DFT results

rVV10 gives CdPb2O2I2 (space group C2/m) a lowest zone-center optical phonon frequency (negative if imaginary) of 47.55 cm⁻¹. MACE-MPA-0 (machine-learned potential) predicts that Cu9ScCa2 (space group C2/m) has a lowest zone-center optical phonon frequency (negative if imaginary) of 72.60 cm⁻¹. PET-MAD-S 1.6 (machine-learned potential) gives Ru3NbTa2 (space group P4/mmm) a lowest zone-center optical phonon frequency (negative if imaginary) of 52.87 cm⁻¹. PBEsol gives AlGa3La (space group I4mm) a lowest zone-center optical phonon frequency (negative if imaginary) of 60.03 cm⁻¹. PET-OMat-S (machine-learned potential) gives Li2Ba2SbBi (space group P-6m2) a lowest zone-center optical phonon frequency (negative if imaginary) of 55.65 cm⁻¹. PBEsol predicts that ZrHf2Sc8 (space group P-1) (remark: doubtful: it relaxed to a cell whose proportions differ from the given one's by over 8%) has a lowest zone-center optical phonon frequency (negative if imaginary) of 81.11 cm⁻¹. PBEsol gives In2ZnPd2 (space group P4/mbm) a lowest zone-center optical phonon frequency (negative if imaginary) of 58.06 cm⁻¹. PET-OMAD-S (machine-learned potential) predicts that SnNb2Hf (space group P21/m) (remark: doubtful) has a lowest zone-center optical phonon frequency (negative if imaginary) of 47.82 cm⁻¹. PET-OMAD-S (machine-learned potential) gives PdRb2H4 (space group I4/mmm) a lowest zone-center optical phonon frequency (negative if imaginary) of 71.04 cm⁻¹. PET-OMat-S (machine-learned potential) gives TiCoAgAl (space group P4mm) a lowest zone-center optical phonon frequency (negative if imaginary) of 101.2 cm⁻¹. PET-MAD-S 1.6 (machine-learned potential) predicts that Pt5Ge2 (space group C2/c) (remark: doubtful) has a lowest zone-center optical phonon frequency (negative if imaginary) of 41.57 cm⁻¹. MACE-MPA-0 (machine-learned potential) gives SnAg4Pd (space group C2/m) a lowest zone-center optical phonon frequency (negative if imaginary) of 61.67 cm⁻¹. PET-OMAD-S (machine-learned potential) gives RhLaCa2 (space group Cmcm) a lowest zone-center optical phonon frequency (negative if imaginary) of 43.47 cm⁻¹. PBEsol gives GaZn2Ca3 (space group P4/mmm) a lowest zone-center optical phonon frequency (negative if imaginary) of 85.55 cm⁻¹. PET-OMat-S (machine-learned potential) gives In2Pt4YCa (space group P-6m2) a lowest zone-center optical phonon frequency (negative if imaginary) of 47.24 cm⁻¹. PET-OMat-S (machine-learned potential) gives PbMg2S3 (space group P-3m1) a lowest zone-center optical phonon frequency (negative if imaginary) of 67.66 cm⁻¹. PET-OMAD-S (machine-learned potential) predicts that SnPd2Sc2 (space group P4/mbm) has a lowest zone-center optical phonon frequency (negative if imaginary) of 73.48 cm⁻¹. PET-OMAD-S (machine-learned potential) gives NbW2Mo4 (space group I4mm) a lowest zone-center optical phonon frequency (negative if imaginary) of 78.71 cm⁻¹. MACE-MPA-0 (machine-learned potential) gives IrBaGe (space group P4/nmm) a lowest zone-center optical phonon frequency (negative if imaginary) of 54.64 cm⁻¹. PBEsol predicts that Rh3RuHf4 (space group I4/mmm) has a lowest zone-center optical phonon frequency (negative if imaginary) of 85.29 cm⁻¹. r²SCAN gives Al2Ir3Mn (space group P-3m1) a lowest zone-center optical phonon frequency (negative if imaginary) of 138.6 cm⁻¹. PET-OMat-S (machine-learned potential) predicts that Fe3B4 (space group Immm) has a lowest zone-center optical phonon frequency (negative if imaginary) of 134.9 cm⁻¹. MACE-MPA-0 (machine-learned potential) gives Rh3MgCa2 (space group P63/mmc) a lowest zone-center optical phonon frequency (negative if imaginary) of 60.89 cm⁻¹. PBEsol gives WCo5Pt6 (space group Cmmm) a lowest zone-center optical phonon frequency (negative if imaginary) of 82.03 cm⁻¹. PBEsol gives Y6C2N (space group C2/m) a lowest zone-center optical phonon frequency (negative if imaginary) of 104.9 cm⁻¹. SevenNet-0 (machine-learned potential) gives La2SbSe (space group R-3m) a lowest zone-center optical phonon frequency (negative if imaginary) of 75.76 cm⁻¹. PBEsol gives Pd2IrMg6 (space group P-3m1) a lowest zone-center optical phonon frequency (negative if imaginary) of 65.02 cm⁻¹. PET-OMat-S (machine-learned potential) predicts that Al5Co2Hf (space group I4/mmm) has a lowest zone-center optical phonon frequency (negative if imaginary) of 130.7 cm⁻¹. r²SCAN predicts that Mn7Zr6 (space group R-3m) has a lowest zone-center optical phonon frequency (negative if imaginary) of 69.08 cm⁻¹. MACE-MPA-0 (machine-learned potential) gives K2Na2ThO4 (space group C2/m) a lowest zone-center optical phonon frequency (negative if imaginary) of 91.12 cm⁻¹. PBEsol predicts that Bi4Y5S (space group I4/m) has a lowest zone-center optical phonon frequency (negative if imaginary) of 36.68 cm⁻¹. PET-MAD-S 1.6 (machine-learned potential) predicts that CuTi6Te2 (space group P-62m) has a lowest zone-center optical phonon frequency (negative if imaginary) of 109.6 cm⁻¹.